Computed values

Formula & Space group & Theory & Computed VBM–CBM gap [eV] \\
\hline
HfTiAg10 & I4/mmm & mBEEF & 0.00 \\
Sc-Pt-Ag-In compound ScPtAgIn & F$\bar{4}$3m & HSE06 & 0.00 \\